1. Zn₂SeTe (space group Pm): PBEsol unit-cell edge length a 7.165 Å, b-axis lattice constant 4.148 Å, unit-cell parameter c 10.12 Å
2. In2AlAs3 (space group P3m1), neutral As vacancy (next to 3 Al and 1 In), 24-atom cell: r²SCAN (remark: doubtful: the moment doesn't fit the electron count, so bands are partly filled on this k-mesh) net spin magnetic moment per cell 0.776 Bohr magnetons, maximum atom-resolved spin moment 0.049 Bohr magnetons